Simulation summary

BEEF-vdW predicts that the AsFe3(0001) surface (P63/mmc) (8.4 Å slab) has a density of states within about 0.2 eV of the Fermi level of 0.777 states/eV per atom, a spin polarisation near the Fermi level of -26.68 % and a largest spin moment on one atom of 2.610 μB.
TM predicts that a (110)-cut slab of MoTa4V (roughly 9 Å in thickness, outermost V sites occupied by Cr) has a density of states within about 0.2 eV of the Fermi level of 0.955 states/eV per atom.
v2-sregTM gives the AgSc2Zr2(110) surface (I4/mmm) (4.5 Å slab) (remark: doubtful) a density of states within about 0.2 eV of the Fermi level of 1.383 states/eV per atom.
LDA (VWN) predicts that the (001) surface of Ba2PdO3 (Immm) (19.8 Å film) has a density of states within about 0.2 eV of the Fermi level of 0.162 states/eV per atom.
r2SCAN meta-GGA gives the Ni2RuSi4W2(11-20) surface (P3m1) (5.9 Å slab) a density of states within about 0.2 eV of the Fermi level of 0.622 states/eV per atom.
HSE06 hybrid DFT predicts that the Ga2HfTi2(100) surface (P4/mbm) (7.2 Å slab) has a density of states within about 0.2 eV of the Fermi level of 0.754 states/eV per atom.
r2SCAN meta-GGA predicts that the Co3NiPd(001) surface (Cmcm) (8.1 Å slab) has a density of states within about 0.2 eV of the Fermi level of 0.840 states/eV per atom, a spin polarisation near the Fermi level of -66.07 % and a largest spin moment on one atom of 2.134 μB.
DFT (PBEsol) gives the (0001) surface of Mg4Zn3 (P63/m) (4.6 Å film) (remark: doubtful: the k-mesh, or the interpolation on it, may be too coarse) a density of states within about 0.2 eV of the Fermi level of 0.282 states/eV per atom.
HSE06 hybrid DFT gives the BaIn2IrPd(100) surface (P4/nmm) (4.7 Å slab) (remark: doubtful) a density of states within about 0.2 eV of the Fermi level of 0.378 states/eV per atom.
HSE06 hybrid DFT predicts that the CuGeSr(11-20) surface (P-6m2) (12.5 Å slab) (remark: doubtful) has a density of states within about 0.2 eV of the Fermi level of 0.382 states/eV per atom.
r2SCAN+rVV10 gives the CoGeZr(010) surface (Pnma) (7.8 Å slab) a density of states within about 0.2 eV of the Fermi level of 0.772 states/eV per atom.
r2SCAN-L predicts that the Ir2PtSc4(10-11) surface (R-3m) (11.5 Å slab) has a density of states within about 0.2 eV of the Fermi level of 0.748 states/eV per atom.
rMS-RPBEl gives the GaLa3O(110) surface (P4/mmm) (5.3 Å slab) a density of states within about 0.2 eV of the Fermi level of 0.862 states/eV per atom.
WC gives the (110) surface of VRuCoGa (F-43m) (8.2 Å film) a density of states within about 0.2 eV of the Fermi level of 0.727 states/eV per atom and a largest spin moment on one atom of 0.041 μB.
HSE06 hybrid DFT gives a (11-20)-cut slab of CaIrLa2 (approximately 8 Å thick, indexed in the ordered unit cell, with Ba on the outermost Ca sites) a density of states within about 0.2 eV of the Fermi level of 1.014 states/eV per atom.
r2SCAN+SOC predicts that the Al3Rh2Ti(110) surface (P4/mmm) (4.2 Å slab) has a density of states within about 0.2 eV of the Fermi level of 0.729 states/eV per atom.